Computed values

FeAs2O6 in P-31m / HSE06 / calculated least direct gap 2.40 eV
Ge1 Li2 O4 Rb2 in P-1, (101)-oriented surface / r2SCAN+rVV10 / surface energy 0.48 J/m2
O11 V6 in P-1 / r2SCAN+U / density 4.65 g/cm³ / energy above competing phases 0 meV/atom
Nb2Te2S in P21/m / r2SCAN / volume 23.1 Å³/atom
CsZnAuSe2 in Cmme / HSE06 / calculated band gap 2.72 eV
La3In4Ge in I4/mcm / phonons alone in r2SCAN, at 300 K / mean free path of electrons at 300 K in r2SCAN 2.3 nm
As1 In1 Te1 Zn1 in R3m / HSE06+D3 / calculated least direct gap 1.15 eV / calculated band gap with spin-orbit coupling 0.94 eV / density 5.78 g/cm³ / energy above competing phases 15 meV/atom
B1 Nb1 Ta3 in Cmcm, (001)-oriented surface / r2SCAN+rVV10 / work function 3.77 eV
C2 N3 Ti8 in C2/m / r2SCAN+DMFT at 600 K with no U on the anions / weight of the conductivity under 0.5 eV by DMFT, as a share of the bands' 96 % / daylight transmittance of a metal's 10 nm film by DMFT 27 % / solar absorptance of a flat surface by DMFT 46 % / absorption coefficient at 5000 nm by DMFT 26.8 per μm / reflectance at 5000 nm by DMFT 85 % / paramagnet's gap in DMFT's optics 0.0 eV
Ho5 P1 S4 in I4/m / r2SCAN / formation energy -2.23 eV/atom
Ba2 O6 Te1 Zn1 in Fm-3m / r2SCAN / lattice thermal conductivity along a at 300 K by the Boltzmann equation in r2SCAN 4.44 W/(m K) / lattice thermal conductivity along b at 300 K by the Boltzmann equation in r2SCAN 4.44 W/(m K) / lattice thermal conductivity along c at 300 K by the Boltzmann equation in r2SCAN 4.44 W/(m K) / free path beyond which half of the heat is carried at 300 K by the Boltzmann equation in r2SCAN 15.7 nm / mean lattice thermal conductivity with one isotope of each element at 300 K by the Boltzmann equation in r2SCAN 4.49 W/(m K) / share of the heat-carrying phonons' scattering that is by four-phonon collisions at 300 K by the Boltzmann equation in r2SCAN 13.4 %
Cd2 Ge1 P4 Si1 in I-4, temperature: 600, bands: hse06, carriers: holes, doping: 19 / perturbation theory (r2SCAN) / electronic permittivity, as AMSET was given it 10.2
SrCa4O5 in I4/m / HSE06 / calculated band gap 5.17 eV
Ba1 Li1 Sb1 in P6<sub>3</sub>/mmc / r2SCAN / lattice thermal conductivity in its best direction at 300 K by the Boltzmann equation in r2SCAN 3.67 W/(m K)
ordered Mg<sub>0.125</sub>Zn<sub>0.875</sub>Se in C2 / the Wannier-Mott model (on r2SCAN's masses and permittivity) (remark: by the Wannier-Mott model) / calculated binding energy of the exciton that the optical gap counts 0.04 eV
La3Ge2Cl in Immm / r2SCAN (remark: without scattering by electrons; metallic, and in good metals electrons carry most of the heat; the lattice part leaves out scattering by electrons, so may be too high) / lattice thermal conductivity along a at 300 K by the Boltzmann equation in r2SCAN 6.74 W/(m K) / lattice thermal conductivity along b at 300 K by the Boltzmann equation in r2SCAN 8.02 W/(m K) / lattice thermal conductivity along c at 300 K by the Boltzmann equation in r2SCAN 3.98 W/(m K) / mean lattice thermal conductivity with one isotope of each element at 300 K by the Boltzmann equation in r2SCAN 6.31 W/(m K) / lattice thermal conductivity in its best direction at 300 K by the Boltzmann equation in r2SCAN 8.02 W/(m K)